Computed values

According to r²SCAN, a neutral Ru vacancy in MgRuFeP2 in I-4m2 (25-atom cell) has a mean outward relaxation of the nearest neighbours around the defect of -0.143 angstrom and a maximum host-atom displacement of 0.145 angstrom.
At the r²SCAN level, the neutral palladium vacancy (site 3 of 5) in BaCaPd₁₀ in Pmmm (24-atom supercell) shows a mean outward relaxation of the nearest neighbours around the defect of -0.041 angstrom and a maximum host-atom displacement of 0.114 angstrom.
At the r²SCAN level, the neutral sulfur vacancy (next to 1 Bi, 2 In and 1 Zn) in ZnBiInS₄ in Imma (28-atom supercell) shows a mean outward relaxation of the nearest neighbours around the defect of 0.117 angstrom and a maximum host-atom displacement of 1.501 angstrom.
According to r²SCAN, the neutral rhodium vacancy in La₂RhPtP₂ in P3m1 (54-atom supercell) has a mean outward relaxation of the nearest neighbours around the defect of 0.060 angstrom and a maximum host-atom displacement of 0.132 angstrom.
At the r²SCAN level, a neutral Mg vacancy (site 3 of 3) in Mg5In in Cmmm (36-atom cell) shows a mean outward relaxation of the nearest neighbours around the defect of -0.028 angstrom and a maximum host-atom displacement of 0.113 angstrom.
At the r²SCAN level, the neutral lanthanum vacancy in LaRu₂Ga₃ in P6/mmm (36-atom supercell) shows a mean outward relaxation of the nearest neighbours around the defect of 0.002 angstrom and a maximum host-atom displacement of 0.102 angstrom.
According to r²SCAN, the neutral barium vacancy in BaPd₂PSb in I4/mmm (30-atom supercell) has a mean outward relaxation of the nearest neighbours around the defect of -0.003 angstrom and a maximum host-atom displacement of 0.191 angstrom.
According to r²SCAN, a neutral O vacancy (next to 1 Mn and 2 W) in MnWO4 in P2/c (24-atom cell) has a mean outward relaxation of the nearest neighbours around the defect of 0.005 angstrom and a maximum host-atom displacement of 0.135 angstrom.
At the r²SCAN level, the neutral zirconium vacancy (12-fold site) in Zr₆GaBi₂ in P6̄2m (27-atom supercell) shows a mean outward relaxation of the nearest neighbours around the defect of -0.041 angstrom and a maximum host-atom displacement of 0.358 angstrom.
According to HSE, the neutral aluminum vacancy (site 2 of 2) in monoclinic Y₄Al₂O₉ (60-atom supercell) has a mean outward relaxation of the nearest neighbours around the defect of 0.038 angstrom and a maximum host-atom displacement of 0.505 angstrom.
At the r²SCAN level, a neutral Co vacancy (site 2 of 3) in FeCo3B4 in Pm (32-atom cell) shows a mean outward relaxation of the nearest neighbours around the defect of -0.010 angstrom and a maximum host-atom displacement of 0.065 angstrom.
According to GGA-PBEsol, the neutral sulfur vacancy (next to 3 Ge) in SnGe₆S₃Te₄ in Cm (28-atom supercell) has a mean outward relaxation of the nearest neighbours around the defect of -0.120 angstrom and a maximum host-atom displacement of 1.060 angstrom.
At the r²SCAN level, the neutral vanadium vacancy in VMoMn₄ in F4̄3m (24-atom supercell) shows a mean outward relaxation of the nearest neighbours around the defect of -0.034 angstrom and a maximum host-atom displacement of 0.083 angstrom.
At the r²SCAN level, the neutral magnesium vacancy in Mg₆SiO₈ in Fm3̄m (60-atom supercell) shows a mean outward relaxation of the nearest neighbours around the defect of 0.081 angstrom and a maximum host-atom displacement of 0.094 angstrom.
At the r²SCAN level, the neutral chromium vacancy in CrPt₂Al in P4/mmm (32-atom supercell) shows a mean outward relaxation of the nearest neighbours around the defect of -0.047 angstrom and a maximum host-atom displacement of 0.083 angstrom.
At the r²SCAN level, the neutral nitrogen vacancy (next to 6 Ti) in HfTiInN in P3̄m1 (32-atom supercell) shows a mean outward relaxation of the nearest neighbours around the defect of 0.076 angstrom and a maximum host-atom displacement of 0.079 angstrom.
According to r²SCAN, a neutral aluminum-on-gallium antisite defect in CrGaAl₂ in I4/mmm (32-atom supercell) has a mean outward relaxation of the nearest neighbours around the defect of -0.002 angstrom and a maximum host-atom displacement of 0.013 angstrom.
According to r²SCAN, a neutral ruthenium-on-niobium antisite defect (next to 4 Nb and 4 Ru) in Nb₃Ru in P4/mmm (32-atom supercell) has a mean outward relaxation of the nearest neighbours around the defect of -0.008 angstrom and a maximum host-atom displacement of 0.049 angstrom.
According to r²SCAN, the neutral mercury vacancy in Pd₅HgP in P4/mmm (28-atom supercell) has a mean outward relaxation of the nearest neighbours around the defect of -0.042 angstrom and a maximum host-atom displacement of 0.113 angstrom.
According to HSE, a neutral Ge-on-Li antisite (site 2 of 2) in Li2PbGeCl6 in R3 (40-atom cell) has a mean outward relaxation of the nearest neighbours around the defect of 0.116 angstrom and a maximum host-atom displacement of 0.468 angstrom.
According to GGA-PBEsol, the neutral copper vacancy in KCu₄S₃ in P4/mmm (32-atom supercell) has a mean outward relaxation of the nearest neighbours around the defect of -0.068 angstrom and a maximum host-atom displacement of 0.150 angstrom.
According to r²SCAN, the neutral nitrogen vacancy (next to 2 Al and 2 Ga) in Ga₄Al₂N₃P₃ in P2 (24-atom supercell) has a mean outward relaxation of the nearest neighbours around the defect of 0.049 angstrom and a maximum host-atom displacement of 0.276 angstrom.
According to r²SCAN, the neutral oxygen vacancy (3-fold site) in LiCoPO₄ in C2/c (42-atom supercell) (remark: doubtful: the result may have an error that comes from the set-up or the analysis) has a mean outward relaxation of the nearest neighbours around the defect of -0.186 angstrom.
At the r2SCAN+D3(BJ) level, a neutral indium-on-gallium antisite defect (site 1 of 3) in In₃Ga₃Se₅Te in P3m1 (48-atom supercell) shows a mean outward relaxation of the nearest neighbours around the defect of 0.124 angstrom and a maximum host-atom displacement of 0.251 angstrom.